DFT results

InGaZnO4 in a low-density amorphous state at 4.75 g/cm³, O atom (bonded to 2 In and 1 Ga; 3.48 Å from the defect) at an O vacancy holding one H (charge +1; as H on metal; the missing O was bonded to 2 In and 1 Ga; nearest metals Ga at 1.8 Å, In at 2.3 Å, In at 2.7 Å, Zn at 3.2 Å and In at 3.5 Å)
functional: r2SCAN
remark: not checked against measurements; a learned potential made the glass; without the cell's charged background, about 0.2 eV higher per unit of positive charge; with the core hole its sign may differ
ΔEB(O 1s, initial state) with respect to the pristine-film O average: -0.05 eV
O 1s binding energy shift without final-state effects, relative to the same atom in the absence of the defect: 0.12 eV